{"formula": "MnRh2Ga", "sg": "Fm-3m", "case": "(110) surface, 10.6 Å film", "xc": "r²SCAN+rVV10", "magnetic moment [μB/atom]": 1.2}